DFT results

Formula	Symmetry	Case	Functional	Remark	Result
YLa₃O₆	Ia3̄, no. 206	(110) face	HSE06, as a correction to r2SCAN	from the mean of two faces 0.8 eV apart	ionization energy I from DFT-HSE06 5.07 eV; HSE06 electron affinity 0.52 eV
ε-V₄Ag₂O₁₁	-	(001) face, against: InP	HSE06, as a correction to r2SCAN	from the mean of two faces 0.7 eV apart	ionization energy I from DFT-HSE06 7.54 eV; HSE06 electron affinity 5.34 eV
SnZrF₆	P2/c, no. 13	(001) face	HSE06, as a correction to r2SCAN+rVV10	-	ionization energy I from DFT-HSE06 8.47 eV; HSE06 electron affinity 3.41 eV
kesterite SnBeCu₂S₄	-	(102) face	HSE06, as a correction to r2SCAN	-	ionization energy I from DFT-HSE06 6.05 eV; HSE06 electron affinity 4.18 eV
HoBa₂SbO₆	Fm3̄m, no. 225	(100) face	HSE06, as a correction to r2SCAN+rVV10	4f levels left out	ionization energy I from DFT-HSE06 5.70 eV; HSE06 electron affinity -0.03 eV
Sn₄GeTe₄Se	R3m, no. 160	(101̄4) face	HSE06, as a correction to r2SCAN+rVV10	a learned potential puts a cut that couldn't be used 0.05 J/m² lower	ionization energy I from DFT-HSE06 4.11 eV; hybrid-functional (HSE06) electron affinity at the most stable facet 3.84 eV
MgAs₂F₁₂	P4̄m2, no. 115	(001) face	HSE06, as a correction to r2SCAN+rVV10	-	ionization energy I from DFT-HSE06 11.94 eV; hybrid-functional (HSE06) electron affinity at the most stable facet 4.14 eV
MoCa₃O₆	R3̄, no. 148	(112̄0) face	HSE06, as a correction to r2SCAN+rVV10	from the mean of two faces 0.7 eV apart; about 0.6 eV less on a face of like energy	ionization energy I from DFT-HSE06 6.18 eV; HSE06 electron affinity 2.14 eV
SrNb2O4	Pbcm	(010) surface	HSE06, as a correction to r2SCAN+rVV10	-	ionization energy I from DFT-HSE06 2.16 eV; HSE06 electron affinity 0.23 eV
YCu3Cr4O12	Im-3	(211) surface	HSE06, as a correction to r2SCAN+rVV10	from the mean of two faces 0.6 eV apart; a learned potential puts a cut that couldn't be used 0.15 J/m² lower	ionization energy I from DFT-HSE06 6.67 eV; HSE06 electron affinity 5.22 eV
SnZrO₄	P2/c, no. 13	(111) face, against: InP	HSE06, as a correction to r2SCAN	about 0.4 eV less on a face of like energy	ionization energy I from DFT-HSE06 8.47 eV; HSE06 electron affinity 3.23 eV
Ga₂Sr₃O₆	P2₁, no. 4	(001) face	HSE06, as a correction to r2SCAN+rVV10	-	ionization energy I from DFT-HSE06 6.04 eV; hybrid-functional (HSE06) electron affinity at the most stable facet 1.66 eV